Computed values

baddeleyite (zirconia), gold substitutional on zirconium (Au_Zr), charge +2, spin 1/2, about C1 symmetry, nucleus: O with 3 Zr at 2.07 to 2.13 Å, 2.66 Å from the atom with the most spin by r2SCAN on HSE06 geometries (remark: the sign means little, as η is near 1) => quadrupolar coupling constant χ of oxygen-17 -0.93 MHz
amorphous Zn2SiO4 with one added Ir atom, charge +1, Fermi level at mid-gap, mean over cells' lowest sites by PBEsol on r2SCAN geometries (remark: not checked against measurements; a learned potential made the glass) => E_sol (ref. bulk Ir) 2.06 eV, solution energy referenced to the isolated Ir atom -6.32 eV
(0001) surface of β-Si3N4 covered by 6.0 NH2 and 6.0 NH per nm², reaction N-HfCl3* + NH3 + NH3 → N-HfCl2(NH2)* + NH3·HCl (co-reactant's ligand exchange; following N-H* + HfCl4 → N-HfCl3* + HCl; the grafted Hf is bonded to one N and three NH2 of the surface), 1.50 nm² cell by ωB97M-V//r2SCAN+rVV10 (remark: r2SCAN+rVV10 missed its lab check on barriers) => activation energy (largest minimum-to-saddle rise) 0.66 eV, TS energy vs. separated reactants -0.24 eV
clean NiSi(010) surface (indexed in Pnma with b as the shortest axis), C atom (bonded to H, 2 C and Ru, and to Ni of the surface) of intact adsorbed Ru(EtCp)2, coverage 0.44 per nm² by RPBE ΔSCF on r2SCAN+rVV10 geometries (remark: its lab check passed, but had no case like this; the thin slab distorts; the surface is metastable, as it has a lower form; partly dissociated, with a bond stretched by over 18%) => BE(C 1s) relative to the Fermi edge with single-line experimental calibration 284.60 eV
quartz-type germanium dioxide, defect pair of a hafnium substitutional on germanium and the germanium vacancy (Hf_Ge–V_Ge), charge -1, spin 1/2, about C1 symmetry, nucleus: Ge with 4 O at 1.73 to 1.85 Å, 2.73 Å from the atom with the most spin by DD-PBE0 on HSE06 geometries => ⁷³Ge quadrupolar coupling constant -31.9 MHz, atomic spin population (Voronoi partitioning) -0.002 electrons
monoclinic HfO2 (space group P21/c), vacancy of O next to interstitial H, on the O site with 3 Hf neighbours at a mean 2.08 Å, net spin 1 μB at charge +2 and 0 μB at charge +1, in a metastable form at charge +1 by HSE06 (remark: one charge is never the lowest (negative U); the pair isn't bound at some charges; the host also self-traps holes; such barriers missed their lab check, and real ones can be far lower) => hole capture barrier Eb (classical, CCD, initial charge state q = +1) 2.07 eV, non-radiative hole-capture barrier by Marcus theory, starting from charge state +1 2.10 eV
bare iridium (111) substrate, gain peak (mostly the C-H stretch of CH bonded to two C and Ru) in the infrared difference spectrum (after less before, reacting groups only, field normal to the surface, 20 cm-1 line width) of the step Ru(EtCp)2 → C14H17Ru* + H* (Ru(EtCp)2 dissociates at a C-H bond of an ethyl's CH3), 1.0 nm² cell by r2SCAN+rVV10 (remark: not checked against measurements; the product may have lower forms) => IR intensity gained per cell (single-line equivalent at equal height) 5.7 km/mol
C (space group Fd-3m), N on C's site next to Si on C's site, charge 0, spin 1/2, about Cs symmetry, nucleus: C with 4 C at 1.48 to 1.55 Å, 1.48 Å from the atom with the most spin, mean of 2 alike by r2SCAN on HSE06 geometries (remark: in a test radical the isotropic part was over 25% off the all-electron value) => A_iso(¹³C) -26.9 MHz, dipolar ¹³C hyperfine coupling constant T (A∥ = a_iso + 2T) 0.97 MHz